Crystal	Case	Method	E_kin,⊥(S2MoF3) at t = 27.66 fs [eV]	E_kin,⊥(S2MoF3) at t = 60.35 fs [eV]	E_kin,⊥(S2MoF3) at t = 99.58 fs [eV]	E_kin,⊥(S2MoF3) at t = 158.42 fs [eV]
2D MoS2 (one layer) with added F at 2.9 nm⁻²	recoil ejection of S2MoF3 from the surface, 1.40 nm² cell, 0 K, one simulation of a 4.113 eV kick along the outward normal to the whole S2MoF3 unit, which is anchored by 2 S-Mo bonds and whose S sits 3.93 Å below the top atom	r2SCAN molecular dynamics	3.43	2.28	1.24	0.59